Simulation summary

According to r2SCAN, BaYMgNbO6 in P1 has a static dielectric constant of 20.
According to r²SCAN+U and HSE06, Li6FeCl8 in I4/mmm has a static dielectric constant of 11.
At the r²SCAN and r²SCAN+rVV10 level, ordered Mg0.5Cd0.5Te in P-4m2 shows a static dielectric constant of 9.
According to r²SCAN+U and HSE06, CsBa2Cr2F11 in I4/mmm has a static dielectric constant of 7.